Calculated properties

Crystal & Space group & System & Theory & Remark & Result \\
\hline
cobalt & Fm-3m, no. 225 & adsorbed atomic H on the (111) surface, unreconstructed stepped (332) surface, 11.3 Å wide terraces, close-packed B steps with triangular microfacets, H adsorbed in fcc hollows at the terrace center every 7.3 Å parallel to the step, each bound to 3 terrace Co & DFT (PBEsol) & not checked against measurements & energy relative to the most stable terrace site 0.00 eV \\
ruthenium aluminide & Pm-3m, no. 221 & adsorbed atomic F on the (110) surface, vicinal (5 4 -1), unreconstructed, [1-11] step direction, terrace width 10.9 Å, F in the middle of the terrace (2 Al + 1 Ru of the terrace), 10.3 Å of step per F & DFT (PBEsol) & not checked against measurements & energy relative to the most stable terrace site 0.00 eV \\
nickel monoaluminide & Pm-3m, no. 221 & adsorbed atomic Cl on the (110) surface, ideal unreconstructed (5 4 -1) vicinal, 10.5 Å terraces, steps running along [1-11], Cl decorating the step at a linear density of 1/9.9 Å⁻¹ and bonded to 1 Al and 1 Ni, all at the step edge & DFT (PBEsol) & not checked against measurements & energy relative to the best terrace site, lower of 2 distinct values -0.63 eV; E − E_terrace,min, upper of 2 distinct values -0.50 eV \\
rhodium & Fm-3m, no. 225 & adsorbed atomic H on the (111) surface, unreconstructed vicinal (332), close-packed B-type steps (triangular microfacet), terrace width 12.3 Å, one H per 8.0 Å of step length, H at a step site bound to 2 step-edge and 1 step-foot Rh & r²SCAN+rVV10 on rescaled PBEsol geometries & not checked against measurements; run without spin, though the metal is nearly magnetic & energy relative to the most stable terrace site 0.10 eV \\